First-principles data

compound & space group & case & theory & result \\
\hline
Ba3Bi2 & P-3m1 & - & r2SCAN & formation enthalpy -1.16 eV atom⁻¹ \\
ThTe & Pm$\bar{3}$m, #221 & - & r2SCAN & total magnetic moment per atom 0.00 μ_B/atom \\
ThB$_6$ & Pm$\bar{3}$m, #221 & spin-unpolarized & r2SCAN & bulk modulus 204 GPa \\
BeHCl & P2$_1$/c, #14 & - & r2SCAN+rVV10 & mean atomic volume 14.5 Å3/atom \\